Computed values

* amorphous InGaO_x (In/Ga = 1/2), O atom (bonded to 1 In and 2 Ga; 3.27 Å from the defect) at interstitial H (charge -1; as H on metal; nearest metals Ga at 1.7 Å, In at 1.9 Å, Ga at 3.0 Å, Ga at 3.3 Å and In at 3.3 Å): HSE06 on r2SCAN geometries (remark: such values missed their lab check; a learned potential made the glass; usually not the lowest form at this charge) C_Q(¹⁷O) 5.24 MHz
* zincblende gallium(III) phosphide [F-43m], Ga-site Cr (Cr_{Ga}), defect charge -1, spin moment 4 μ_B, concentration 1·10²⁰ cm⁻³, neglecting scattering by free electrons and holes: r2SCAN + T-matrix and Boltzmann transport (remark: this method missed its lab check on dopants that give free carriers; the defect's scattering is probably a little low; leaves out scattering by the defect's spin or reorientation; rough, as its electronic state depends on the k-points) lattice thermal conductivity reduction at 300 K 78 %, 1/κ_defective − 1/κ_pristine at 300 K 35 m K/kW
* wurtzite zinc(II) oxide [P6_3mc], Zn-site Co (Co_{Zn}), neutral charge state, spin moment 3 μ_B, defect density 1×10²⁰ cm⁻³: PBEsol (partly with r2SCAN force constants) + T-matrix and Boltzmann transport (remark: the same calculation in r2SCAN missed its lab check; leaves out scattering by the defect's spin or reorientation; the change in the bonds probably reaches beyond the atoms calculated; the longest shear waves are probably too slow; sensitive to a small gap between the defect's levels) mode-averaged phonon-defect scattering rate at 0.5 THz with only the interatomic force constants (IFCs) perturbed 0.0022 ns⁻¹, mode-averaged phonon-defect scattering rate at 1 THz with only the interatomic force constants (IFCs) perturbed 0.035 ns⁻¹
* the reaction cyclo[CH2CH2CH2CHCH]* → cyclo[CH2CH2CHCHCH]* + H* on Si-terminated ZrSi2(021) (axes c < a < b): optB88-vdW//rev-vdW-DF2 (remark: the same calculation in rev-vdW-DF2 missed its lab check) forward barrier E_a,fwd, referenced to the adsorbed reactant 1.12 eV, transition-state level on the energy profile, with the gas-phase reactant as zero -0.17 eV
* beta-Si3N4 [P63/m], Si on N's site next to Si on N's site, charge +1, spin 1/2, on the N site with 3 Si at a mean 1.73 Å and the N site with 3 Si at a mean 1.73 Å, about C3 symmetry, nucleus: N with 3 Si at 1.71 to 1.72 Å, 3.14 Å from the atom with the most spin, mean of 3 alike: HSE (remark: this charge is never the stable one) principal component of A(¹⁴N) with the smallest absolute value -0.44 MHz, intermediate-magnitude principal value of the ¹⁴N hyperfine tensor -1.03 MHz, principal ¹⁴N hyperfine coupling constant of largest magnitude -1.16 MHz, core polarisation term of the ¹⁴N isotropic HFCC -0.02 MHz
* TiN(111), with a full layer of O in the places of the next N, and H on one O in three, F atom (in C4HF5, which has no bond to the surface; bonded to C; F-C 1.34 Å) of reacted hexafluorobutadiene (split into C4HF5 (with H from the slab, with no bond to the surface) and HF (with H from the slab, with no bond to the surface)), coverage 1.08 per nm²: r2SCAN ΔSCF on r2SCAN+rVV10 geometries (remark: not checked against measurements; an idealized termination; other products may be lower; a charge-transfer final state, so the main line may lie higher) E_B(F 1s) plus adsorbate-free surface work function, minus E_B of F bonded to C in gaseous C4F6 (F–C 1.35 Å) -2.88 eV, final-state (screening) part of the F 1s shift (relative to F bonded to C in gaseous C4F6, F-C 1.35 Å, after adding the adsorbate-free surface's work function) -0.80 eV
* near-interface H interstitial in Al2O3/Ge(001), 1.8 Å into the amorphous Al2O3 from interface 1, the upper (001) face of Ge against Al2O3, bonded to 1 O at charge +1, bonded to 1 O at charge -1, Fermi level at the VBM of Ge, against H2 molecules: r²SCAN (remark: one site in one model; the H stays a proton, with its electrons on the stack's own atoms; not checked against measurements) formation energy for a defect charge of -1 0.03 eV
* amorphous multicomponent oxide with In, Ga and Zn cations in a mole ratio of 2:3:1, O atom (bonded to 2 In and 1 Ga at 1.83 to 2.19 Å), quenched structure 3, no defects: r2SCAN with semicore states (remark: such values missed their lab check; a learned potential made the glass) C_Q(¹⁷O) -2.15 MHz
* m-hafnia, Hf-site Sc neighboring Hf-site W (Sc_{Hf}–W_{Hf}), charge 0, spin 1/2, about C1 symmetry, nucleus: W with 7 O at 1.90 to 2.22 Å, part of the defect and with the most spin: DD-PBE0 on HSE06 geometries (remark: transition-metal guests' couplings missed their lab check; much of the isotropic part may be the PAW potential's error; the PAW potential made test molecules' isotropic parts too large; the orbital term is left out, and may be large; the isotropic part lacks core polarization) isotropic component of the ¹⁸³W hyperfine interaction -193 MHz
* 2H-MoSe2 (P63/mmc) with Mn on 4.17% of the Mo sites (6.7×10²⁰ cm⁻³), bulk layered crystal, periodic array of neutral dopants, at the undoped r2SCAN+rVV10 lattice, site symmetry mm2: r2SCAN+rVV10 (remark: not checked against measurements; another form is close in energy, and other methods may prefer it) mean NN distance d_NN of Mn 2.453 angstrom, shortest bond length around Mn 2.431 angstrom, max. Mn NN distance 2.464 angstrom, deviation of the manganese position from the ideal site 0.13 angstrom, net magnetisation per impurity atom 1 μB, average first-nearest-neighbor (1NN) distance at the host site prior to substitution 2.530 angstrom
* bare Au(111) surface, ordered monolayer of the alkyne C12H5F17 (R-C≡CH → RCC* + ½ H2, R = 1H,1H,2H,2H-perfluorodecyl), coverage 2.29 molecules nm⁻², 1 per surface cell: BEEF-vdW on rev-vdW-DF2 geometries (remark: not checked against measurements; without the herringbone reconstruction) ΔE_rxn per molecule (vs uncoated surface + gas, negative if favourable) -0.08 eV, work function Φ of the uncoated substrate 5.38 eV
* aqueous reaction in which F⁻ breaks the Ge-Ge bond of the Ge model cluster GeH2(GeH3)-GeH3, 1 explicit waters beyond the reactants, c(etchant) = 1 mol/L, direct, no adduct: r2SCAN-D4/SMD//B3LYP-D4 (remark: this method missed its lab check; no saddle was found, so a constrained structure stands in for it; in ωB97M-V/SMD it lies below a neighboring minimum, so is no barrier from that side; with so few waters the separated reactants lie too high, so the etchant seems too reactive) relative Gibbs free energy of TS1 (Ge-F bond making, Ge-Ge bond breaking, 25 °C, separated reactants = 0) 96.3 kJ/mol